Calculated properties

When cubic Fe₃InC (space group Pm3̄m) is calculated with DFT (PBE), the density of states within about 0.4 eV of the Fermi energy is 0.896 states/eV per atom, the spin polarization near the Fermi level is -22.80 % and the max. atomic spin moment m_s is 1.454 μB.